Calculated properties

With vdW-DF3-opt2, we obtain for Al4PN3 (Pm-3m, No. 221) (remark: doubtful: the cell and its end members may not have kept one structure) an energy of mixing from AlN and AlP in the Fm-3m structure of 545.9 meV/atom.